rMS-RPBEl predicts that cubic Cs2UBr6 (cesium uranium bromide) in Fm-3m, No. 225 has a max. atomic spin moment ms of 2.125 Bohr magnetons. HSE06 hybrid DFT predicts that the (010) surface of InGaTe3 in Cc (6.4 Å film) has a CBM depth below vacuum of 4.36 eV.